[PBEsol] In3ScO6 [R-3, No. 148], +1.8% shear strain between [11-20] and [0001]: average electron effective mass = 0.25 mₑ
[HSE06] magnesium scandium selenide (MgSc2Se4) [I-4, No. 82]: D_calc = 3.418 g/cm³, mean nearest-neighbor separation = 2.571 Å, cell length a = 5.930 Å, c-axis length = 11.88 Å, average of the 4 shortest interatomic distances from the Sc site = 2.570 Å
[LDA] ZrHg2Sb [I-4m2, No. 119], -2.4% biaxial strain in the (001) plane: density of states within about 0.2 eV of the Fermi energy = 0.426 states/eV per atom, mean Fermi velocity ⟨v_F⟩ = 4.946 10⁵ m/s, E_strained − E_unstrained = 14.16 meV per atom, mean in-plane stress σ_∥ (positive = tensile) = -4.926 GPa
[r2SCAN] TiHf2VO8 [C222, No. 21], +2% biaxial strain in the (100) plane, other dimensions held: mean nearest-neighbor separation = 1.985 Å, minimum first-shell distance around V = 1.973 Å, longest V bond length in the first coordination shell = 1.985 Å
[PET-OMAD-S (machine-learned potential)] Ge2Sn3C3 [Pm, No. 6], -0.75% uniaxial strain along [100]: E_strained − E_unstrained = 0.297 meV per atom, axial stress under uniaxial loading (tensile positive) = -0.746 GPa
[r2SCAN] Nb12AlSi5C6 [P-62m]: formation energy from the elements = -0.6 eV per atom
[HSE06+D3] SnPt2SSe5 [P3m1, No. 156], -1.2% biaxial strain in the (0001) plane (remark: doubtful): computed energy gap = 0.8 eV
[MACE-MPA-0 (machine-learned potential)] CdZn2S3 [P3m1, No. 156]: cell volume per atom = 22 A^3/atom
[r2SCAN] RbKBa2Sb2 [P-6m2]: average electron effective mass = 0.32 mₑ
[PBEsol] NbMo3 [Immm, No. 71]: density of states within about 0.2 eV of the Fermi energy = 0.512 states/eV per atom, mean Fermi velocity ⟨v_F⟩ = 7.559 10⁵ m/s
[PET-OMat-S (machine-learned potential)] Nb5W2 [I4/mmm, No. 139]: formation energy from the elements = 0.0 eV per atom
[PBEsol] La4PTe2S [P2/m, No. 10]: density of states within about 0.2 eV of the Fermi energy = 0.447 states/eV per atom, G_Hill = 37.23 GPa, VRH-averaged elastic modulus E = 95.03 GPa, ν_VRH = 0.276, speed of sound (longitudinal, polycrystalline) = 4.383 km s⁻¹, polycrystalline shear wave velocity = 2.436 km s⁻¹
[PBEsol] In2Al5As4Sb3 [R3m, No. 160], +1.5% uniaxial strain along [0001], other dimensions held: E_strained − E_unstrained = 2.090 meV per atom, axial stress under uniaxial loading (tensile positive) = 1.648 GPa
[PBEsol] Pt2Pd5 [C2/m, No. 12], -2% biaxial strain in the (001) plane: density of states within about 0.2 eV of the Fermi energy = 1.832 states/eV per atom, E_strained − E_unstrained = 8.751 meV per atom, mean in-plane stress σ_∥ (positive = tensile) = -4.839 GPa
[LDA] Ta3CoBi [P21/m, No. 11]: density of states within about 0.2 eV of the Fermi energy = 0.704 states/eV per atom
[PET-OMAD-S (machine-learned potential)] Cu2SiS2Te [Imm2, No. 44], on the lattice of Cu2GeS2Te: bulk modulus B = 63 GPa